Within DFT-PBE, Ni3Cd2Sn2 [C2/m] is found to have a cell length a of 12.24 angstrom, a b lattice parameter of 4.226 angstrom, a c of 5.120 angstrom and a ∠(a, c) of the conventional cell of 106.4 degrees.

Within PBE+D3(BJ), a two-dimensional crystal of SbGaSe2Te (remark: doubtful) is found to have a VBM depth below vacuum of 4.36 eV.

In experiments on Ag2S (P21/c), the electron affinity is 3.66 eV. the Ag2S(1 0 0) surface [Cmcm] (9.2 Å film) was studied in DFT (LDA), where its electron affinity equals 4.13 eV.

Within MEAM (force field), the NiCu(11-20) surface [P-6m2] (6.2 Å film) is found to have an E_surf of 1.62 J/m^2.

Within PBE+D3(BJ), TaSnS2Se2 [P3m1] is found to have an average DOS within approximately ±0.4 eV of the Fermi level of 0.307 states/eV per atom, a Hill shear modulus of 27.26 GPa, a Young's modulus (Voigt–Reuss–Hill average) of 67.24 GPa, a c11 of 134.9 GPa, a c12 of 33.69 GPa and a c13 of 13.76 GPa.

Within PET-MAD-S 1.6 (machine-learned potential), Hg substituting for Al (next to 4 P) in Al4P3As [Amm2] (under -1.2% of biaxial strain in the (001) plane, 1 in 16) is found to have a substitution energy E_sub of 2.13 eV.

the BiSb3(11-20) surface [R3m] (8.8 Å film) was studied in DFT-PBEsol, where its VBM depth below vacuum equals 4.31 eV.

The (11-20) surface of GeSiCSn [P3m1] (3.8 Å film) was studied in DFT-PBE, where its calculated minimum direct band gap equals 0.759 eV.

An Ag-for-Pb substitution in tetragonal perovskite PbTiO3 (25% Ag) was studied in DFT-PBE (remark: doubtful), where its average distance from the dopant site to its 4 nearest neighbors equals 2.591 angstrom.

Within DFT-PBEsol, the PtCu2(1 0 0) surface [I4/mmm] (4.1 Å film) is found to have an E_surf of 2.16 J/m^2.

A neutral native Al interstitial in ScAl3C3 [P6_3/mmc] (42-atom cell) was studied in DFT-PBEsol (remark: doubtful), where its net spin magnetisation per cell equals 0.105 μB and its maximum spin magnetic moment on a single atom equals 0.016 μB.

The (100) surface of anti-Ruddlesden-Popper Sr4Sb2O [I4/mmm] (4.9 Å film) was studied in PBE+D4 (remark: doubtful: it includes the strain energy of another functional's geometry), where its E_surf equals 0.67 J/m^2.